Formula, Space group, System, Method, Remark, Result
SrGa2As2O7, R32, "O vacancy, site 3b at 0 0 0.5", r2SCAN with HSE06 band edges, "further charges may be stable; The perfect crystal gains by a distortion that a defect or a carrier set off in another calculation, so it is probably unstable at 0 K, and these numbers are for the undistorted form", (2+/0) transition level above the valence band 0.99 eV; (2+/0) transition level below the conduction band 4.38 eV
ordered Cd₀.₅Zn₀.₅Te, "P3m1, No. 156", "(10-10) surface, outermost layer CdTe, subsurface ZnTe, from the bulk band edges", HSE06, -, ionisation energy 5.52 eV
BN, -, "H migration by the interstitial mechanism, zinc-blende, charge +1", HSE06, this method missed its lab check, Em (3D) 0.37 eV
MgBeO2, Pna21, Mg vacancy, r2SCAN with HSE06 band edges, -, free-to-bound emission linewidth at 300 K (electron capture in charge state -1) 0.83 eV